Simulation summary

Formula & Space group & Theory & Remark & Result \\
\hline
NiB(110)/LaCuOS(102) junction & - & r²SCAN+rVV10 & this method failed a lab check: work of separation & work of separation W_sep 1.85 J/m² \\
MgTe2O5(010) on a SnO2(101) substrate & - & r²SCAN+rVV10 with HSE06 band edges & - & ΔE_v (film relative to the substrate) 1.80 eV; ΔE_c (film relative to the substrate) 2.22 eV \\
B2 MnNi & - & r2SCAN meta-GGA & - & K_0 152 GPa \\
InAs(110) on a Cu2SiSe3(010) substrate & - & r²SCAN+rVV10 with HSE06 band edges & - & ΔE_v (film relative to the substrate) 0.00195 eV; ΔE_c (film relative to the substrate) -1.12 eV \\
Cu3PSe4(010) on a CuPN2(110) substrate & - & r²SCAN+rVV10 with HSE06 band edges & - & ΔE_v (film relative to the substrate) 0.695 eV; ΔE_c (film relative to the substrate) -1.52 eV \\
HfZrC & #74 & r2SCAN meta-GGA & - & calculated band gap 0.0 eV \\
double perovskite Ba2YBiO6 & Fm-3m & r2SCAN meta-GGA & - & misfit strain for the best symmetry-preserving match to Ge(001) 6.8 %; minimum matching area on Ge(001) within 2% lattice mismatch 145 Å²; misfit strain for the best simple symmetry-preserving match to Ge(001) 6.8 %; strain ε at the optimal simple lattice match with Ge(001) 6.8 % \\
TiCuGeAs & #129 & r2SCAN meta-GGA & - & r²SCAN adhesion energy per unit area on zinc (0001) 0.99 J/m²; γ_int with Zn(0001) (r2SCAN) 0.50 J/m²; W_ad/W_coh with Zn(0001) (r2SCAN) 1.274 \\
diyttrium tritelluride & #166 & r²SCAN+D4 & - & density ρ 5.32 g/cc \\
Cu(100)/PrN(100) junction & - & r²SCAN+rVV10 & this method failed a lab check: work of separation & work of separation W_sep 1.72 J/m² \\
PtO2(010)/perovskite CaSnO3(100) junction & - & r²SCAN+rVV10 & - & work of separation W_sep 2.40 J/m²; minimum distance across the interface d_min 1.99 angstrom; interface dipole 1.91 eV \\
2D heterostructure ZrSe2/WTeS & - & HSE06 with r²SCAN's spin-orbit shift & - & calculated E_g(bottom layer) 1.65 eV; calculated E_g(top layer) 1.08 eV \\
Nb0.8Ca0.2O2.2 on a GaN substrate & - & r²SCAN with hybrid band edges & a learned potential made the glass; this method failed a lab check: barrier for electrons & electron injection barrier 1.10 eV \\
SrN2O6(100)/Cs2S(001) junction, coincidence cell 2 & - & r²SCAN+rVV10 & - & work of separation W_sep 0.344 J/m²; minimum distance across the interface d_min 2.93 angstrom; interface dipole 1.80 eV \\
BAs(110) on an AlP(110) substrate & - & r²SCAN+rVV10 with HSE06 band edges & - & ΔE_v (film relative to the substrate) 1.11 eV; ΔE_c (film relative to the substrate) 0.596 eV \\
B(01-12) contacted by ZrN(100) & - & r²SCAN+rVV10 with HSE06 band edges & this method failed a lab check: a barrier's change between two metals on one substrate & Schottky barrier height for electrons 1.86 eV; Schottky barrier height for holes 0.193 eV \\
AlAs/AlP interface on GaAs0.625P0.375(110) & - & HSE06 + spin-orbit coupling & - & ΔE_c (second layer relative to the first layer) -0.187 eV; ΔE_v (first layer relative to the second layer) 0.545 eV; calculated E_g(first layer) 1.78 eV; calculated E_g(second layer) 2.14 eV \\
I-42d CaGeN2(001) on Pm-3m TlCl(100) & - & r²SCAN+rVV10 with HSE06 band edges & - & ΔE_v (film relative to the substrate) 0.696 eV; ΔE_c (film relative to the substrate) 2.44 eV \\
Im-3m Nb(110) on Pmc21 ScAlN2(010) [wurtzite (10-10)], fit 4 & - & r²SCAN+rVV10 with HSE06 band edges & this method failed a lab check: a barrier's change between two metals on one substrate & Schottky barrier height for electrons 1.66 eV; Schottky barrier height for holes 2.55 eV \\
Cu6Sn5(001)/YRh2(110) junction & - & r²SCAN+rVV10 & - & work of separation W_sep 3.08 J/m²; minimum distance across the interface d_min 2.47 angstrom; ΔΦ (film relative to the substrate) 0.304 eV \\
LaSF(001) contacted by Cu(100) & - & r²SCAN+rVV10 with HSE06 band edges & this method failed a lab check: a barrier's change between two metals on one substrate & Schottky barrier height for electrons -0.157 eV; Schottky barrier height for holes 2.51 eV \\
I4/mmm NbGa3(001) on Fm-3m CaF2(110) & - & r²SCAN+rVV10 & this method failed a lab check: work of separation & work of separation W_sep 0.500 J/m² \\
MnFe4Ga & P-1 & r2SCAN meta-GGA & - & net magnetic moment μ 2.3 μ_B/atom \\
P63/mmc La(0001) on Im-3m V(111) & - & r²SCAN+rVV10 & - & work of separation W_sep 3.06 J/m²; minimum distance across the interface d_min 2.60 angstrom; ΔΦ (film relative to the substrate) -0.503 eV \\